Computed values

* Li₂Ca₄PNSe₂ [I4/mmm]: r²SCAN+D3(BJ)-ATM (remark: doubtful: the cell and its end members may not have kept one structure) energy of mixing ΔE_mix (reference states: LiCa₂NSe and LiCa₂PSe, both in space group P4/mmm) -18.09 meV per atom